{"compound": "Li5TaO5", "space_group": "C2/c", "method": "r2SCAN", "single-crystal elastic constant C11 [GPa]": 186, "single-crystal elastic constant C12 [GPa]": 61.5, "single-crystal elastic constant C13 [GPa]": 30.0, "single-crystal elastic constant C22 [GPa]": 111, "single-crystal elastic constant C23 [GPa]": 61.8, "single-crystal elastic constant C33 [GPa]": 142}
{"compound": "CaRuGe2", "space_group": "P21/m", "method": "r2SCAN", "single-crystal elastic constant C44 [GPa]": 44.3, "single-crystal elastic constant C55 [GPa]": 26.4, "single-crystal elastic constant C66 [GPa]": 37.7, "single-crystal elastic constant C15 [GPa]": -5.1, "single-crystal elastic constant C25 [GPa]": 6.4, "single-crystal elastic constant C35 [GPa]": -6.5}
{"compound": "BaZnAs2O7", "space_group": "P21/c", "method": "r2SCAN", "single-crystal elastic constant C46 [GPa]": -9.0}
{"compound": "HfZn11Al", "space_group": "C2/m", "method": "r2SCAN", "single-crystal elastic constant C46 [GPa]": -1.6}
{"compound": "ScNiRuZn", "space_group": "Pmmm", "method": "r2SCAN", "single-crystal elastic constant C44 [GPa]": 76.0, "single-crystal elastic constant C55 [GPa]": 103, "single-crystal elastic constant C66 [GPa]": 71.8}
{"compound": "In2Ta3Cl9", "space_group": "C2/m", "method": "r2SCAN+rVV10", "single-crystal elastic constant C11 [GPa]": 29.6, "single-crystal elastic constant C12 [GPa]": 23.1, "single-crystal elastic constant C13 [GPa]": 9.6, "single-crystal elastic constant C22 [GPa]": 28.8, "single-crystal elastic constant C23 [GPa]": 12.2, "single-crystal elastic constant C33 [GPa]": 40.3}
{"compound": "Zn2(O2)(SeO4)2", "space_group": "P21/c", "method": "r2SCAN", "single-crystal elastic constant C46 [GPa]": 1.7}
{"compound": "CsCu2IBrCl", "space_group": "P21/m", "method": "r2SCAN+rVV10", "single-crystal elastic constant C11 [GPa]": 26.6, "single-crystal elastic constant C12 [GPa]": 16.4, "single-crystal elastic constant C13 [GPa]": 13.3, "single-crystal elastic constant C22 [GPa]": 31.0, "single-crystal elastic constant C23 [GPa]": 18.0, "single-crystal elastic constant C33 [GPa]": 24.9}
{"compound": "TiIrP", "space_group": "Pnma", "method": "r2SCAN", "single-crystal elastic constant C44 [GPa]": 115, "single-crystal elastic constant C55 [GPa]": 133, "single-crystal elastic constant C66 [GPa]": 107}
{"compound": "Ca5In2As6", "space_group": "Pbam", "method": "r2SCAN+rVV10", "single-crystal elastic constant C44 [GPa]": 32.0, "single-crystal elastic constant C55 [GPa]": 25.6, "single-crystal elastic constant C66 [GPa]": 38.6}
{"compound": "W3MoS8", "space_group": "P-6m2", "method": "r2SCAN+rVV10", "single-crystal elastic constant C11 [GPa]": 250, "single-crystal elastic constant C12 [GPa]": 59.9, "single-crystal elastic constant C13 [GPa]": 10.2, "single-crystal elastic constant C33 [GPa]": 49.1, "single-crystal elastic constant C44 [GPa]": 15.7}
{"compound": "MoPt2Si3", "space_group": "Pmc21", "method": "r2SCAN", "single-crystal elastic constant C11 [GPa]": 324, "single-crystal elastic constant C12 [GPa]": 162, "single-crystal elastic constant C13 [GPa]": 140, "single-crystal elastic constant C22 [GPa]": 359, "single-crystal elastic constant C23 [GPa]": 102, "single-crystal elastic constant C33 [GPa]": 378}